Q: What does a fit to the RPA's screening (on r2SCAN's bands) give for tetragonal lanthanum vanadate?
A: The inverse screening length is 1.36 Å⁻¹.